Simulation summary

rev-vdW-DF2 predicts that the HCHO–H bond-breaking step CH2OH* → HCHO* + H* on Al-terminated D023-ZrAl3(110) (remark: not checked against measurements) has a Δ_rE for separately adsorbed species of -0.36 eV.
rev-vdW-DF2 predicts that the reaction Ir(EtCp)(chd)* → Ir(EtCp)* + chd* on Ir(100) (chd: 1,3-cyclohexadiene) (remark: this method missed its lab check; a much lower path may exist; DFT didn't follow the whole path) has a TS energy vs. gas-phase reactant of 0.99 eV.